First-principles data

4H-carborundum, Cr on the Si site (Cr_Si), at the k site of Si, total magnetic moment 2 μ_B for q = 0 and 3 μ_B for q = -1 by r2SCAN (remark: from an extrapolated curve; such barriers missed their lab check, and real ones can be far lower) => classical barrier to electron trapping by the defect in charge state 0, from configuration-coordinate curves 0.01 eV
H-terminated Si(001)-(2×1) except at the reaction site, reaction AsH2* + H* → AsH* + H2(g) (elimination from an adsorbed fragment; the group's H leaves with the other site's H) at the two atoms of one dimer (Ge-AsH2 and Ge-H), cell cross-section 2.36 nm² parallel to the surface by HSE06-D3(BJ)//r²SCAN+rVV10 (remark: not checked against measurements; its electronic state is in doubt; the path's product lies well above the lowest) => ΔE to the non-interacting products (reaction energy) 1.84 eV, energy needed to release the adsorbed product into the gas phase 0.05 eV
bare TiN(100) surface, ordered monolayer of the phosphonic acid C10H6F17O3P (R-PO(OH)2 → RPO3* + H2, R = 1H,1H,2H,2H-perfluorodecyl), grafting density 2.8 molecules/nm², 1 per simulation cell by rev-vdW-DF2 (remark: not checked against measurements) => energy of reaction per attached molecule starting from the unfunctionalised substrate and the gas (negative if downhill) -3.75 eV, area-normalized reaction energy with respect to the uncoated substrate and the vapor (negative values favorable) -10.5 eV/nm², surface work function prior to functionalisation 3.20 eV
breakup of the free negative ion GaF(OH)⁻ into Ga(OH) and F⁻ fragments by ωB97M-V//ωB97X-D3(BJ) (remark: not checked against measurements) => fragmentation energy at 0 K 2.31 eV
bare Cu(111), reaction SiH(NMe2)3 → Si(NMe2)3* + H* (SiH(NMe2)3 = tris(dimethylamino)silane), 0.88 nm² cell, gas at 10 Pa by transition-state theory on optB88-vdW//r²SCAN+rVV10 (remark: r2SCAN+rVV10 missed its lab check on sticking probabilities; assumes that the H is carried off) => log10(r_net / s⁻¹) per site at 150 °C, competing reactions neglected 4.3, log10(r_net / s⁻¹) per site at 250 °C, competing reactions neglected 3.7, log10(r_net / s⁻¹) per site at 350 °C, competing reactions neglected 2.9, log10(r_net / s⁻¹) per site at 450 °C, competing reactions neglected 2.2
Si(100)-(2×1), with one H on each dimer atom, Sn atom (in Cl3Sn; bonded to 3 Cl, and to Si of the surface) of reacted SnCl4 (split into Cl3Sn (on Si) and Cl (on Si)), coverage 0.85 per nm² by r²SCAN+rVV10 (remark: other products may be lower) => minimum Sn–Cl bond length 2.33 Å, max. Sn-Cl bond distance 2.34 Å, adsorbate–surface Sn–Si bond length 2.58 Å, height along the surface normal, measured from the adsorbate-free slab's topmost heavy atom 2.4 Å
single Si adatom on bare CoSi2(111), ending in a Si-Co-Si trilayer by transition-state theory on RPBE with r²SCAN+rVV10's prefactor (remark: the same calculation in r2SCAN+rVV10 missed its lab check on barriers) => hop frequency per pathway in the easiest direction at 25 °C 34 s⁻¹, hop frequency per pathway in the easiest direction at 100 °C 6500 s⁻¹, hop frequency per pathway in the easiest direction at 250 °C 2.6e+06 s⁻¹, hop frequency per pathway in the easiest direction at 400 °C 7.3e+07 s⁻¹
gas-phase dissociative ionization e⁻ + LaCl3(OMe2) → LaCl3⁺ + Me2O + 2 e⁻ by B2GP-PLYP-D3(BJ)//ωB97X-D3(BJ) (remark: not checked against measurements) => E_th (thermochemical, 0 K) 11.42 eV